Calculated properties

PBEsol predicts that the band of the rock of CH3 bonded to Si (the highest in wavenumber of 3 such; 3 modes per cell) at the reacting site before the step O-SiMe3* + WF6 → O-WF5* + SiMe3F (earlier: SiMe3(NMe2) binds at O-H and loses NMe2 as HNMe2) on α-cristobalite SiO2(101) with 4.9 single silanols per nm² (1.6 nm² cell) (remark: not checked against measurements) has an infrared band strength per cell for out-of-plane polarisation of 32 km/mol.

rev-vdW-DF2 predicts that the band of the symmetric N-H stretch of weakly hydrogen-bonded NH2 bonded to Si (one mode per cell) at the reacting site after the step N-H* + Hf(NMe2)4 → N-Hf(NMe2)3* + HNMe2 on amorphous Si3N4 with 4.3 NH2 and 4.3 NH per nm² (1.2 nm² cell) (remark: not checked against measurements; one small patch, and a learned potential made the glass; the product may have lower forms) has an infrared band strength per cell for out-of-plane polarisation of 1.3 km/mol.

rev-vdW-DF2 predicts that the band of the antisymmetric Si-Cl stretch of Cl bonded to Si (one mode per cell) at the reacting site after the step SiHCl3(g) → SiHCl2* + Cl* (at the two atoms of one dimer (bare Si and bare Si)) on otherwise Cl-terminated Si(001)-2×1 (A_cell = 2.4 nm²) (remark: not checked against measurements; the product may have lower forms) has an infrared band strength per cell for out-of-plane polarisation of 0.0 km/mol.